Computed values

Crystal; Symmetry; Case; Theory; Result
carlfriesite (CaTe3O8); -; -; Slack's formula on r2SCAN's elastic constants; Slack-model lattice thermal conductivity κL at 300 K 4.5 W m-1 K-1
chalcopyrite MgSnAs2; -; -; r2SCANh; enthalpy of formation -0.43 eV per atom
pyrite-type CdS2; -; -; AMSET without the carriers' screening of phonons (r2SCAN's bands fitted to HSE06's, with spin-orbit coupling); "POP share of the total hole scattering rate at 600 K (pure crystal) 99 %; p-type power factor anisotropy at 600 K (AMSET, best-axis peak over worst-axis value at the same doping) 1.0; peak thermoelectric power factor (PF) for holes along the most favorable axis calculated with AMSET at 600 K 15.2 μW/(cm K²); hole conductivity σp from AMSET (10¹⁹ holes/cm³, 600 K) 20 S/cm; AMSET carrier mobility at a p-type doping level of 10¹⁹ cm⁻³ and T = 600 K 13 cm²/(V s)"
Li5Fe7O12; No. 5; -; r2SCAN+U; enthalpy of formation -1.84 eV per atom
Zr2PdSb3; No. 115; -; r2SCAN; bulk modulus K 106 GPa
Y4BiTe3; No. 221; -; Eliashberg theory (on r2SCAN's linear response, with PBEsol's spin-orbit correction); "Sommerfeld coefficient γ (r2SCAN, SOC-corrected where applicable) 15.77 mJ/(mol K²); anisotropic Eliashberg Tc (r2SCAN, with any spin-orbit correction) 2.4 K; λe-ph 0.63; superconducting critical temperature Tc from the isotropic Eliashberg equations 1.9 K; spread of the SC gap Δ(k) over the FS (r2SCAN, incl. any SOC correction) 82 %; clean-limit λL (r2SCAN, SOC-corrected where applicable) 53 nm"
Mg2PdIn; F-43m; -; r2SCAN, from the Fermi surface; average Drude plasma frequency 6.95 eV
stannite Cu2HgGeS4 (0 0 1); -; -; r2SCAN; surface energy 0.37 J/m^2
Sc4GeS3; I4/mmm; -; isotropic Eliashberg theory in r2SCAN; r2SCAN-based isotropic Migdal–Eliashberg critical temperature corrected for spin-orbit interaction where applicable 0.0 K
Ag2ZnSiTe4; No. 82; carriers: electrons; a thermal average over PBEsol's bands (fitted to HSE06's, with spin-orbit coupling); m*_cond (electrons, HSE06 bands) 0.154 m_0
Ti2TcAl; Fm-3m; -; r2SCAN; "λep⟨(ħω)²⟩ in r²SCAN, including any correction for spin–orbit coupling 145 meV²; α²F-weighted log-average phonon energy from r2SCAN, including any correction for SOC 21.8 meV"
Au4GeO4; No. 86; -; r2SCAN; volume per atom 15.7 Å^3/atom
HfFeCo4; No. 216; -; r2SCAN; enthalpy of formation -0.17 eV per atom
HfTaNi6 (0001); No. 187; spin-paired calculation; r2SCAN; surface energy 2.30 J/m^2
BiGa2Se4; No. 126; -; HSE06+D3; theoretical bandgap energy 2.65 eV
CsZnTiOF5; No. 74; -; HSE06; enthalpy of formation -3.06 eV per atom